We ran LDA on FeNiB2 (Amm2) and found that its net magnetic moment μ is 0.11 Bohr magnetons per atom. When the niobium vanadium carbide Nb3VC2 (P3m1) (+3% shear, axes [1-100] and [11-20]) is calculated with MACE-MPA-0 (machine-learned potential), the strain energy per atom is 4.472 meV/atom and the shear stress is 3.588 GPa.